| Formula | Space group | Theory | Remark | Enthalpy of mixing ΔH$_{mix}$ with respect to pure P43212 germanium and P43212 silicon [meV atom⁻¹] |
|---|---|---|---|---|
| SiGe | P2$_{1}$ | N12-SX | doubtful: it includes the strain energy of another functional's geometry | 30.62 |